Computed values

Task: estimate the r2SCAN+rVV10 result for Ca(111)/diamond-type C(110).
Answer: film–substrate separation 1.79 Å

Q: What does r2SCAN+rVV10 give for Ag(111)/Pd₂Si(112̄1)?
A: The work of separation is 2.31 J m-2, the W_ad (capped at 2γ_metal) is 2.31 J m-2, the Young contact angle θ_Y is 30 degrees and the film–substrate separation is 2.05 Å.

Q: What does r2SCAN+rVV10 give for Ti(0001)/Sc₂O₃(110) (remark: this method failed a lab check: a work of adhesion's change between two substrates)?
A: The work of separation is 2.07 J m-2, the W_ad (capped at 2γ_metal) is 2.07 J m-2 and the Young contact angle θ_Y is 98 degrees.

Q: What does r2SCAN with HSE06 band edges give for largely disordered Cu₃Zr in contact with a-ZrO₂, with 7 O/nm² at the interface (remark: a learned potential made the glass; doubtful)?
A: The p-SBH is 4.104 eV.

Task: estimate the r2SCAN+rVV10 with HSE06 band edges result for TiO₂(100) [P4₂/mnm]/cubic LaP(100).
Answer: valence band discontinuity ΔE_v (positive if higher in TiO₂) -3.23 eV and conduction band discontinuity ΔE_c (positive if higher in TiO₂) 0.07 eV

Task: estimate the r2SCAN+rVV10 with HSE06 band edges result for tetragonal GeO₂(101)/α-B₆O(101̄1).
Answer: valence band discontinuity ΔE_v (positive if higher in GeO₂) -2.15 eV and conduction band discontinuity ΔE_c (positive if higher in GeO₂) -1.20 eV

Q: What does r2SCAN+rVV10 give for cubic LuPd(100)/tetragonal MgSiAs₂(110)?
A: The minimum atom–atom distance between film and substrate is 2.78 Å and the interface dipole potential is -0.62 eV.

Q: What does r2SCAN+rVV10 give for hexagonal La(0001)/orthorhombic BaPdS₂(110)?
A: The minimum atom–atom distance between film and substrate is 2.68 Å and the interface dipole potential is 0.77 eV.

Task: estimate the r2SCAN+rVV10 result for cubic LaNi₂(100)/hexagonal AlN(112̄0).
Answer: minimum atom–atom distance between film and substrate 1.90 Å and interface dipole potential -0.63 eV

Q: What does dielectric-dependent PBE0 give for amorphous Al0.9Ti0.1O1.13N0.28 on GaN (remark: a learned potential made the glass)?
A: The calculated gate dielectric bandgap is 5.759 eV.

Q: What does r2SCAN+rVV10 give for orthorhombic NiSi(001)/cubic NaCl(100)?
A: The minimum atom–atom distance between film and substrate is 2.55 Å and the interface dipole potential is 1.37 eV.

Q: What does r2SCAN+rVV10 give for Fd-3m ZrMo2(110) on Fdd2 Au2O3(010)?
A: The minimum atom–atom distance between film and substrate is 1.96 Å and the interface dipole potential is -2.75 eV.

Task: estimate the HSE06 with spin–orbit coupling result for the interface of MgTe with Hg₀.₅₆₂₅Cd₀.₁₈₇₅Mg₀.₂₅Te, pseudomorphic on CdTe(001).
Answer: conduction band discontinuity ΔE_c (positive if higher in Hg₀.₅₆₂₅Cd₀.₁₈₇₅Mg₀.₂₅Te) -1.472 eV, valence band discontinuity ΔE_v (positive if higher in MgTe) -0.780 eV, calculated E_g(MgTe) 2.935 eV and calculated E_g(Hg₀.₅₆₂₅Cd₀.₁₈₇₅Mg₀.₂₅Te) 0.682 eV

Task: estimate the r2SCAN+rVV10 result for NiAl(110)/YB-terminated YB₂(112̄1).
Answer: work of separation 2.98 J m-2, W_ad (capped at 2γ_metal) 2.98 J m-2, Young contact angle θ_Y 60 degrees and film–substrate separation 1.44 Å

Q: What does r2SCAN+rVV10 give for cubic NiAl(110)/orthorhombic RuSb₂(010) (remark: this method failed a lab check: work of separation)?
A: The work of separation is 1.67 J m-2.

Q: What does r²SCAN give for O-terminated diamond(100) covered by Pd₃B?
A: The interfacial energy is -1.21 J m-2.

Task: estimate the r2SCAN+rVV10 with HSE06 band edges result for In(101) on Si2N2O(010) (sinoite structure).
Answer: n-SBH 4.26 eV

Task: estimate the r²SCAN result for ruthenium in tantalum at 700 K.
Answer: ΔG_seg (bulk → GB) -0.285 eV, strongest segregation energy -0.154 eV and solute-induced volume change ΔV per solute atom -5.718 Å^3

Q: What does r2SCAN with HSE06 band edges give for Si(110) covered by C₄₉-TiSi₂, with interfacial Hf (remark: this method failed its lab check)?
A: The n-SBH is 0.40 eV and the p-SBH is 0.72 eV.

Task: estimate the r2SCAN+rVV10 with HSE06 band edges result for I41md TaAs(001) on Pmc21 AlInN2(010) [wurtzite (10-10)] (remark: this method failed a lab check: a barrier's change between two metals on one substrate).
Answer: n-SBH 0.18 eV and p-SBH 2.34 eV

Task: estimate the r2SCAN with HSE06 band edges result for β-Ga₂O₃(001) covered by ErAu₂ (remark: this method failed its lab check; 4f levels left out).
Answer: n-SBH -0.16 eV and p-SBH 4.35 eV

Task: estimate the r2SCAN+rVV10 with HSE06 band edges result for fcc Al(100)/orthorhombic InGaN₂(100) [wurtzite (11-20)] (remark: this method failed a lab check: a barrier's change between two metals on one substrate).
Answer: n-SBH -0.30 eV and p-SBH 1.90 eV

Task: estimate the r2SCAN+rVV10 result for tetragonal TiAlN₂(001) [rock salt (100)]/monoclinic Y₂SiO₅(101̄) (remark: this method failed a lab check: work of separation).
Answer: work of separation 1.52 J m-2

Task: estimate the HSE result for tetragonal MgSiAs₂(001)/cubic Si(100), coincidence cell 3 (remark: this method missed its lab check).
Answer: valence band discontinuity ΔE_v (positive if higher in MgSiAs₂) -0.53 eV and conduction band discontinuity ΔE_c (positive if higher in MgSiAs₂) 0.09 eV